According to DFT-PBE, a sheet of Ta4MoS10 has a lattice constant a of 3.310 Å, a lattice constant b of 28.73 Å, a mean distance to the nearest neighbour of 2.458 Å and a height between the outermost atoms of 3.158 Å.